Q: What does HSE06 hybrid DFT give for Ba_Rb in RbICl (P-1) (sublattice concentration 1/10)?
A: The theoretical widest gap near the Fermi level is 1.533 eV, the theoretical gap between filled and empty levels is 1.533 eV, the net spin moment of the cell is 1 μB and the largest spin moment on one atom is 0.420 μB.

Task: estimate the HSEsol result for a (110)-oriented Pd3Sc2Y surface (P4/mmm) (7.1 Å thick film).
Answer: density of states within about 0.2 eV of the Fermi level 0.496 states/eV per atom